formula & symmetry & system & method & remark & result \\
\hline
ZnO (wurtzite), Mn content 4.17% of cation sites & - & 0 GPa, one Zn₄₆Mn₂O₄₈ quasirandom supercell, spatially uniform +P to −P switching through P6_3/mmc & r²SCAN+rVV10 & a structure has almost no gap, so the k-mesh may be too coarse & computed band gap (at the transition state) 0.0 eV \\
HfSiO4 & I41/amd & vacancy of Hf next to a vacancy of O, charge 0, atom: O with 1 O at 1.49 Å and 1 Si at 1.70 Å, 1.9 Å from the defect & r2SCAN & - & ground-state partial charge on oxygen from Bader analysis -0.79 e; change in O Bader charge relative to the perfect crystal 0.69 e \\
As2Se3 & C2/m & interstitial Mn & HSE06 & a lower state may be missing; less sure for a partly filled d or f shell; this method missed its lab check & (+2/-1) CTL above the VBM 0.87 eV; (+2/-1) CTL below the CBM 0.15 eV \\
indium gallium oxide (amorphous, 1 In per 5 Ga) & - & O atom (bonded to 1 In and 2 Ga at 1.80 to 2.18 Å), sample 6, generated by quenching, no defect introduced & r2SCAN & such values missed their lab check; a learned potential made the glass & ¹⁷O quadrupole coupling constant (C_Q) 5.24 MHz; asymmetry parameter of the nuclear quadrupole interaction 0.36 \\
wurtzite OZn & P6₃mc & Zn-site Ag complexed with the O vacancy, N↑ − N↓ equivalent to 1 μB at q = +2 and 0 μB at q = +1 & HISS & this method missed its lab check & (+2/+1) CTL above the VBM 0.59 eV; (+2/+1) CTL below the CBM 2.87 eV \\
gaseous MoO2Cl(OiPr) & - & name: chloro(isopropoxo)dioxomolybdenum & G0W0@ωB97X-D3(BJ)//ωB97X-D3(BJ) & not checked against measurements & ionization energy of occupied level 7, counted from the highest, degenerate levels grouped 13.6 eV; ionization energy of occupied level 8, counted from the highest, degenerate levels grouped 14.3 eV; ionization energy of occupied level 9, counted from the highest, degenerate levels grouped 14.3 eV; ionization energy of occupied level 10, counted from the highest, degenerate levels grouped 14.5 eV; ionization energy of occupied level 11, counted from the highest, degenerate levels grouped 14.5 eV; ionization energy of occupied level 12, counted from the highest, degenerate levels grouped 14.7 eV \\
Ge₄S₃Se & P1̄ & S-site C, atomically ordered alloy, substitution at the 2i Wyckoff site, 3 neighbouring Ge atoms, average site–Ge distance 2.43 Å & HSE06 & a further charge may be stable & minimum stable charge q_min -2 e \\
diamond-cubic Ge & Fd3̄m & substitutional Ga impurity complexed with a monovacancy, at the measured lattice, charge -1, atom: Ga with 3 Ge at 2.42 Å, part of the defect & r2SCAN & the ground state's spin is unsure & ground-state partial charge on gallium from Bader analysis 0.36 e \\
SiH3CH3 adsorbed on Ni-terminated δ-Ni2Si(100) (axes b < a < c) precovered with 22.9 Ni per nm² & - & 1.05 nm² cell & rev-vdW-DF2 & an adsorbed state may be short-lived; it may split as it lands & q_Bader(ads) 0.11 e; work function change upon adsorption, ΔΦ 0.02 eV; maximum harmonic vibrational wavenumber of the adsorbate 3020 cm^-1 \\
N on O's site near the interface of amorphous HfO2 on amorphous In2O3 & - & 5.5 Å into the amorphous In2O3 from interface 1 & HISS & one site in one model; shallow levels aren't counted; includes a wider rearrangement of the stack; a lower state of another sort isn't counted & equilibrium charge state for EF = E_VBM of a-In₂O₃ 7 e; most stable charge state when EF lies at the CBM of a-In₂O₃ 5 e \\
elementary step cyclo[C(CH₃)CH₂CH₂CH₂CH₂]* → cyclo[C(CH₃)CH₂CH₂CH₂CH]* + H* on the Ir(100) surface & - & - & optB88-vdW//rev-vdW-DF2 & the same calculation in rev-vdW-DF2 missed its lab check & activation barrier relative to the adsorbed reactant 0.31 eV \\
Hf₀.₅Zr₀.₅O₂ with the monoclinic P21/c structure and dual cation substitution by Y (12.5%) and Mo (6.25%) & - & fully relaxed, single Hf₁₃Zr₁₃Y₄Mo₂O₆₄ SQS & HSE06 & not checked against measurements & minimum pseudocubic lattice parameter 5.167 Å; second-longest pseudocubic lattice parameter 5.199 Å; pseudocubic long-axis length 5.353 Å \\
HfO₂:Sc (Pca2₁, 6.25% cation-site substitution, 1.56% of O sites vacant for charge balance) & - & ε = +1% (biaxial), (111) film, Hf₃₀Sc₂O₆₃ SQS supercell, uniform P reversal, oxygen moving across the cation planes via a Pbcm structure & r²SCAN+rVV10 & - & average anion displacement during polarization switching, measured against the cations 0.720 Å; effective anion charge averaged over the switching path -2.03 e \\
orthorhombic antipolar ZrO₂ (space group No. 61, Pbca) containing uncompensated oxygen vacancies on 3.12% of the O sublattice & - & coherent with the polar phase's (001) plane at -2% biaxial strain, in its own energetically preferred orientation, Zr₃₂O₆₂ simulation cell & LDA & not checked against measurements & minimum pseudocubic lattice parameter 4.917 Å; second-longest pseudocubic lattice parameter 5.108 Å; pseudocubic long-axis length 5.209 Å \\
indium gallium oxide (amorphous, 2 In per 1 Ga) & - & In atom (bonded to 6 O at 2.11 to 2.22 Å), sample 3, generated by quenching, no defect introduced & r2SCAN & such values missed their lab check, which had only other elements; a learned potential made the glass & ¹¹⁵In NQCC (C_Q) 121 MHz; asymmetry parameter of the nuclear quadrupole interaction 0.61 \\
gaseous Rh(C2H4) & - & name: (ethylene)rhodium & binary-encounter-Bethe (BEB) theory on G0W0 levels//ωB97X-D3(BJ) & not checked against measurements & maximum of the total ionization cross section σ_ion(E) for electron collisions 15.0 Å²; electron energy E_max at peak ionization cross section 68 eV \\
bare W(110) surface & - & band of the C-O stretch of CO bonded to Mo (the 3rd highest in wavenumber of 3 such; one mode per cell) at the reacting site after the step Mo(CO)6 → Mo(CO)5* + CO*, 1.1 nm² supercell & PBEsol & not checked against measurements; the product may have lower forms & IR band intensity per simulation cell (electric field along the surface normal) 35 km/mol \\
boundary diffusion of W along the Σ13 (510)[001] symmetric tilt GB in body-centered cubic Mo & - & - & r2SCAN & this method missed its lab check & migration energy of the W–vacancy pair on Mo sites along [001] 1.43 eV; migration energy of the W–vacancy pair on Mo sites along [15̄0] 3.17 eV; Em of the W interstitial/interstitialcy along [001] 1.50 eV \\
α-cristobalite SiO₂(101) surface with 4.9 single silanol groups per nm² & - & band of the O-H stretch of hydrogen-bonded OH bonded to Si (one mode per cell) at the reacting site after the step O-HfCl3* + H2O2 → O-HfCl2(OOH)* + HCl (earlier: HfCl4 binds at O-H and loses Cl as HCl), 1.6 nm² supercell & PBEsol & not checked against measurements; the product may have lower forms & IR band intensity per simulation cell (electric field along the surface normal) 340 km/mol \\
gallium zinc oxide (amorphous, 1 Ga per 2 Zn) & - & H atom (neighbours Ga at 1.67 Å (which has 4 O), Zn at 1.75 Å (3 O); nearest O at 2.75 and 2.92 Å) at an O vacancy holding one H (charge 0; as H on metal; the missing O was bonded to 2 Ga and 1 Zn; nearest metals Zn at 1.7 Å, Ga at 2.1 Å, Ga at 2.1 Å, Ga at 3.4 Å and Zn at 3.4 Å) & HSE06 on r²SCAN geometries & not checked against measurements; a learned potential made the glass; it may ionize in a larger cell; this form is never the stable one in HSE06 & one-third of the trace of the ¹H hyperfine tensor 47.1 MHz; principal ¹H hyperfine coupling constant of least magnitude 37.9 MHz; A_mid(¹H) (hyperfine principal value of intermediate magnitude) 39.4 MHz; principal value of A(¹H) with the largest magnitude 64.0 MHz \\
indium zinc oxide (amorphous, 5 In per 1 Zn) & - & H atom (of a hydroxyl; nearest O at 0.983 and 1.95 Å; its O has In at 2.15 Å (which has 5 O), In at 2.23 Å (5 O), In at 2.44 Å (6 O)) at interstitial H (charge +1; as a hydroxyl; nearest metals In at 2.6 Å, In at 2.8 Å, In at 2.9 Å, In at 2.9 Å and In at 3.1 Å) & HSE06 on r²SCAN geometries & such values missed their lab check, which had only other elements; a learned potential made the glass & ²H NMR quadrupolar coupling parameter C_Q 0.245 MHz; asymmetry parameter of the nuclear quadrupole interaction 0.03 \\
HfO₄Zr & Pc & Hf-site Sr complexed with an interstitial H atom, polar orthorhombic phase, Hf and Zr in alternate (001) planes, charge 0, spin 1/2, about C1 symmetry, nucleus: O with 1 O at 2.08 Å, 2 Zr at 2.21 to 2.31 Å and 2 Hf at 2.23 to 2.24 Å, 2.08 Å from the atom with the most spin & PBEsol on HSE06 geometries & this charge is never the stable one & ¹⁷O Fermi contact term -50.6 MHz; anisotropic part b of the ¹⁷O hyperfine interaction (A∥ = a_iso + 2b) -54.6 MHz; ¹⁷O nuclear quadrupole coupling e²Qq/h -4.91 MHz; local spin population from Voronoi analysis 0.344 electrons \\
SiH3SiHSiH3 adsorbed on Si-terminated IrSi(011) (axes b < a < c) precovered with 2.5 CH2CHCH2 per nm² & - & 1.57 nm² surface supercell & rev-vdW-DF2 & this method missed its lab check on clean surfaces; the layer rearranges into a higher form than its reference, and a lower one may exist; an adsorbate has partly split; an adsorbed state may be short-lived & adsorption energy difference from the bare surface (positive if weaker) 1.05 eV \\
penetration of atomic nitrogen into the aluminum-terminated (110) surface of Al₃Ti & - & 7 N adatoms per cell (10.0 per nm²), the least tightly bound one going from its lowest-energy absorbed state up to 2.15 Å deep to the lowest-energy one 2.15–5 Å deep, the rest staying on the surface & RPBE on rescaled rev-vdW-DF2 geometries & not checked against measurements; the layer reconstructs the surface, and other reconstructions may be lower; a whole plane shifted sideways, so it may depend on the slab's size; metastable, as a structure with a displaced host atom lies lower; the saddle leads to a state with a displaced host atom; not the effective barrier, as the route passes a lower minimum that would trap the atom & saddle-point energy relative to the initial site, ZPE not included 1.55 eV \\
hexagonal La2O3 & P-3m1 & Al on La's site next to Y on La's site, charge -1, spin 1/2, about Cs symmetry, nucleus: La with 7 O at 2.36 to 2.72 Å, 6.96 Å from the atom with the most spin & HSE06 & - & local spin population from Voronoi analysis 0.004 electrons; integrated d spin density inside the atomic PAW sphere 0.002 electrons; f-projected spin magnetization within the atom's PAW sphere 0.001 electrons \\
bare Rh(111) surface & - & band of the Rh-F stretch of F bonded to Mo and Rh (mixed with the skeletal bend at Mo bonded to five F and three Rh; 2 modes per cell) at the reacting site after the step MoF6 → MoF5* + F*, 1.0 nm² supercell & rev-vdW-DF2 & the product may have lower forms & mean length of the bonds involved in the stretch 2.221 Å \\
InGaZnO₄:I (R3m, 2.78% substitution on the O site, [I] = 1.4×10²¹ cm⁻³) & - & Ga and Zn in different layers, q = 0 dopant with periodic images, nearest neighbors 1 Ga and 3 Zn, r2SCAN lattice of the undoped host, no SOC & TASK on r²SCAN geometries & not checked against measurements & dopant-induced energy shift of the lowest-lying state split from the valence-band edge -0.361 eV; spectral weight w of the lowest-lying state split from the VB edge 26 %; shift of the second-lowest VBM sublevel (doped − undoped) -0.028 eV; spectral weight in the next-to-lowest level arising from valence band edge splitting 51 % \\
initially bare Ru(10-10), after adsorbing 17.4 Br per nm² & - & reaction 1/2 Br2(g) → Br(surface), 0.92 nm² cell & r²SCAN+rVV10 & this method missed its lab check; a lower structure may exist; a rebuilt layer, which a real surface needn't reach; its electronic state is in doubt; r2SCAN+rVV10's magnetism here may be an artefact & mean ΔE_rxn from zero up to this coverage -1.36 eV; average reaction energy from 13.1 per nm² to this coverage -0.47 eV \\
hexagonal GaN & - & N-site F complexed with Ga-site Mn, charge -1, spin 5/2, about C1 symmetry, nucleus: N with 3 Ga at 1.89 to 1.92 Å and 1 Mn at 2.09 Å, 2.09 Å from the atom with the most spin & DD-PBE0 on HSE06 geometries & - & isotropic ¹⁴N hfcc 1.97 MHz; dipolar hyperfine coupling T of ¹⁴N (A∥ = A_iso + 2T) 0.45 MHz; CQ(¹⁴N) -1.58 MHz; local spin population from Voronoi analysis 0.068 electrons \\
gas-phase reaction NiCl2(OMe2) → NiCl2 + Me2O & - & - & CCSD(T)//PBE0-D3(BJ) & the program warned about an electronic state & DH_298 (bond dissociation enthalpy) 93.5 kJ mol⁻¹ \\
Al₄AsSb₃ & P4̄3m & interstitial Cu atom, chemically ordered alloy & r²SCAN+rVV10 with HSE06 band edges & a lower state may be missing & highest stable charge state 1 e; minimum stable charge q_min 0.00 e \\
H-terminated Si(111) (one H per surface Si atom) & - & ordered monolayer of the alkene C13H24 (Si-H* + R-CH=CH2 → Si-CH2CH2R*, R = undec-10-enyl), 3.13 molecules/nm², 2 per cell & optB88-vdW on rev-vdW-DF2 geometries & not checked against measurements & energy change per molecule on reaction of the gas with the uncoated surface (negative if energy is released) -2.51 eV \\